First-principles data

Task: estimate the DFT-HSE06 result for the (100) surface of K2CdGeSe4 in I-4 (7.5 Å film).
Answer: surface energy per unit area 0.2 J/m²

Q: What does DFT-HSE06 give for a Pd2LuSi(100) slab in Pnma (film thickness 10.7 Å)?
A: The workfunction is 4.5 eV.